Within r2SCAN, BaGa₃SbO₅ [P1̄, #2] is found to have an energy of formation of -2.00 eV per atom.
Within r²SCAN+rVV10, IrWSe₅ [P1̄, #2] is found to have an energy of formation of -0.40 eV per atom.